Calculated properties

r²SCAN run on La2AuGe3 (space group Imm2) finished: reflectance at 450 nm = 46 %, reflectance at 550 nm = 47 %, reflectance at 633 nm = 49 %, reflectance at 650 nm = 50 %
r²SCAN run on Sr2Au4Zn3Sn (space group P-4m2) finished: reflectance at 450 nm = 73 %, reflectance at 550 nm = 71 %, reflectance at 633 nm = 71 %, reflectance at 650 nm = 71 %
r²SCAN run on ScRu2Ge (space group P4/mmm) finished: reflectance at 450 nm = 42 %, reflectance at 550 nm = 44 %, reflectance at 633 nm = 41 %, reflectance at 650 nm = 41 %
r2SCAN+rVV10 run on SrAu2Sb2 (space group P4/nmm) finished: reflectance at 450 nm = 47 %, reflectance at 550 nm = 51 %, reflectance at 633 nm = 47 %, reflectance at 650 nm = 46 %
r²SCAN run on Sr3InTi2O9 (space group P-3m1) finished: reflectance at 450 nm = 13 %, reflectance at 550 nm = 11 %, reflectance at 633 nm = 9 %, reflectance at 650 nm = 9 %
r2SCAN+rVV10 run on InSbSe4 (space group P2/m) finished: reflectance at 450 nm = 31 %, reflectance at 550 nm = 28 %, reflectance at 633 nm = 27 %, reflectance at 650 nm = 27 %
r2SCAN+rVV10 run on Y2Sb (space group I4/mmm) finished: reflectance at 450 nm = 40 %, reflectance at 550 nm = 33 %, reflectance at 633 nm = 35 %, reflectance at 650 nm = 36 %
r²SCAN run on Ni2ZnSi (space group P4/mmm) finished: reflectance at 450 nm = 45 %, reflectance at 550 nm = 42 %, reflectance at 633 nm = 50 %, reflectance at 650 nm = 53 %
r²SCAN run on BaRhInGe (space group P4/nmm) finished: reflectance at 450 nm = 45 %, reflectance at 550 nm = 47 %, reflectance at 633 nm = 55 %, reflectance at 650 nm = 56 %
r²SCAN run on MgNi4P2 (space group R-3m) finished: reflectance at 450 nm = 53 %, reflectance at 550 nm = 53 %, reflectance at 633 nm = 50 %, reflectance at 650 nm = 49 %
r²SCAN run on Y2Ni12Si7 (space group P-6) finished: reflectance at 450 nm = 45 %, reflectance at 550 nm = 48 %, reflectance at 633 nm = 53 %, reflectance at 650 nm = 54 %
r²SCAN run on Ho4FeGa12 (space group Im-3m) finished: reflectance at 450 nm = 64 %, reflectance at 550 nm = 61 %, reflectance at 633 nm = 61 %, reflectance at 650 nm = 62 %
r²SCAN run on BaMg2Au4Zn (space group R-3m) finished: reflectance at 450 nm = 74 %, reflectance at 550 nm = 65 %, reflectance at 633 nm = 65 %, reflectance at 650 nm = 67 %
r²SCAN run on HfNi7P2 (space group I4/mmm) finished: reflectance at 450 nm = 50 %, reflectance at 550 nm = 56 %, reflectance at 633 nm = 58 %, reflectance at 650 nm = 58 %
r²SCAN run on Ca2In (space group P63/mmc) finished: reflectance at 450 nm = 52 %, reflectance at 550 nm = 61 %, reflectance at 633 nm = 62 %, reflectance at 650 nm = 62 %
r²SCAN run on BaRh3Si2 (space group P6/mmm) finished: reflectance at 450 nm = 48 %, reflectance at 550 nm = 58 %, reflectance at 633 nm = 58 %, reflectance at 650 nm = 57 %